First-principles data

DFT-HSE06 run on bixbyite diindium trioxide, Mo–Ga defect pair (Mo_In–Ga_In), charge +1, spin 1, on the In site with 6 O at a mean 2.18 Å and the In site with 6 O at a mean 2.19 Å, about C1 symmetry, nucleus: Mo with 6 O at 2.00 to 2.17 Å, part of the defect and with the most spin (remark: transition-metal guests' couplings missed their lab check; the orbital term is left out, and may be large) finished: a_iso for molybdenum-95 = 84.1 MHz, molybdenum-95 axial hyperfine coupling b (A∥ = a + 2b) = -10.3 MHz
PBEsol on HSE06 geometries run on rutile (titanium(IV) oxide), Mo substituting for Ti (Mo_Ti), charge 0, spin 1, about C2h symmetry, nucleus: Mo with 6 O at 1.97 to 2.05 Å, part of the defect and with the most spin (remark: transition-metal guests' couplings missed their lab check; the orbital term is left out, and may be large) finished: a_iso for molybdenum-95 = 41.5 MHz, molybdenum-95 axial hyperfine coupling b (A∥ = a + 2b) = -12.9 MHz
DD-PBE0 on HSE06 geometries run on m-zirconium(IV) oxide, Mo substituting for Zr (Mo_Zr), charge 0, spin 1, about C1 symmetry, nucleus: Mo with 7 O at 2.02 to 2.21 Å, part of the defect and with the most spin (remark: transition-metal guests' couplings missed their lab check; the orbital term is left out, and may be large) finished: a_iso for molybdenum-95 = 90.6 MHz, molybdenum-95 axial hyperfine coupling b (A∥ = a + 2b) = -9.31 MHz
r2SCAN on HSE06 geometries run on rutile germanium(IV) oxide (P4_2/mnm), Mo substituting for Ge (Mo_Ge), charge +1, spin 1/2, about D2h symmetry, nucleus: Mo with 6 O at 1.92 to 1.94 Å, part of the defect and with the most spin (remark: transition-metal guests' couplings missed their lab check; the orbital term is left out, and may be large) finished: a_iso for molybdenum-95 = 51.1 MHz, molybdenum-95 axial hyperfine coupling b (A∥ = a + 2b) = 30.9 MHz